Simulation summary

Q: What does rev-vdW-DF2 give for the band of the O-H stretch of hydrogen-bonded OH bonded to Si (one mode per cell) at the reacting site before the step Ga-O-H* + HfCl4 → Ga-O-HfCl3* + HCl (earlier: GaMe3 binds at O-H and loses Me as CH4, then H2O replaces the grafted group's Me with OH, releasing CH4 (twice)) on α-cristobalite SiO2(101) with 4.9 single silanols per nm² (1.6 nm² cell)?
A: The d_avg of the bonds involved in the stretching mode is 0.984 Å.